DFT results

1. Sr4PI5 in C2/m: r²SCAN+rVV10 avg. Bader vol. (Sr) 20.4 Å³, avg. Bader vol. (P) 44.4 Å³, avg. Bader vol. (I) 54.5 Å³
2. NbRhAuZn in P4mm: r2SCAN unscreened Drude ħω_p 5.26 eV, lowest principal unscreened plasma frequency 4.64 eV, position of the lowest plasmon resonance 11.83 eV, quasi-static Q_LSPR (−ε1/ε2) at 633 nm 0.27, opaque-surface solar absorptance α_sol 36 %, luminous transmittance of a 10 nm thick film 22 %